First-principles data

| formula | system | functional | remark | result |
|---|---|---|---|---|
| methylated amorphous SiO2 (a model of SiOCH), with 2.8 Si-CH3 and 1.4 OH per nm² | H2 adsorbed on a full inhibitor layer of (diethylamino)trimethylsilane (bound by SiMe3(NEt2) + H* → SiC3H9* + C4H11N; 0.7 per nm²), 1.45 nm² cell, gas at 10 Pa | transition-state theory on ωB97M-V//r²SCAN+rVV10 | r2SCAN+rVV10 missed its lab check on layers' densities and losses; one patch of a glass that a learned potential made; the slab may have a lower form | log10 of the equilibrium fractional coverage by the intact molecule, ignoring reactions (250 °C) -7.6 |
| O-site N dopant in amorphous InGaZnO (In/Ga/Zn = 2/3/1) | - | HSE06 (relaxed in HSE06) | a learned potential made the glass; not checked against measurements, and a related check on crystals missed | standard deviation over sites of the transition level (+1/-1) 0.26 eV; standard deviation over sites of the transition level (+1/0) 0.50 eV; standard deviation over sites of the transition level (0/-1) 0.22 eV; standard deviation over sites of the transition level above valence band (+1/-1) 0.23 eV; standard deviation over sites of the transition level above valence band (+1/0) 0.45 eV; standard deviation over sites of the transition level above valence band (0/-1) 0.28 eV |